Simulation summary

| Formula | Symmetry | Method | Effective mass of electrons [m0] |
|---|---|---|---|
| Cs5IO6 | C2/m | DFT (r2SCAN) | 0.48 |